aqueous cleavage of the Si-O bond of Si(CH3)(OH)2-OSiH3 (a cluster model of a low-k organosilicate) by water (helped by F⁻), explicit solvation by 3 further H2O, 1 mol dm⁻³ etchant, by an associative mechanism / ωB97M-V/C-PCM//B3LYP-D4 (remark: this method missed its lab check; no saddle was found, so a constrained structure stands in for it; in ωB97M-V/SMD it lies below a neighboring minimum, so is no barrier from that side) / ΔG at 25 °C from the separated reactants to the first transition state (Si–O bond formation with hydrogen transfer) 75.2 kJ/mol
F⁻-induced cleavage of the Si-C bond of SiF3-CH2OH in water (cluster model of an as-deposited or plasma-treated low-k film), explicit solvation by 3 further H2O, 1 mol dm⁻³ etchant, by an associative mechanism / ωB97M-V/C-PCM//B3LYP-D4 (remark: this method missed its lab check; no saddle was found, so a constrained structure stands in for it) / Gibbs energy of activation Δ‡G for TS1 measured from the isolated reactants (formation of the Si-F bond, 25 °C) 27.4 kJ/mol
Ga–As oxidation reaction between HO2⁻ and the Ga(OH)2(H2O)–AsH2 molecular cluster model of GaAs in aqueous solution, 3 extra explicit H2O, [etchant] = 1 M, multistep oxidation pathway / ωB97M-V/SMD//B3LYP-D4 (remark: this method missed its lab check; probably too high, as this functional overestimates saddles with a long O-O bond; includes the metal's uptake of water; the metal may hold too few waters) / G(TS1) − G(separated reactants) for As–O formation and O–O scission at 25 °C 58.9 kJ/mol
aqueous oxidation of the Ge-Ge bond of Ge(OGeH3)2(GeH3)-GeH3 (a cluster model of germanium under its native oxide) by HO2⁻, 3 extra explicit H2O, [etchant] = 1 M, multistep oxidation pathway / ωB97M-V/C-PCM//B3LYP-D4 (remark: this method missed its lab check; the vibrations don't confirm a saddle) / Gibbs energy of activation Δ‡G for TS1 measured from the isolated reactants (formation of the Ge-O bond, 25 °C) 29.3 kJ/mol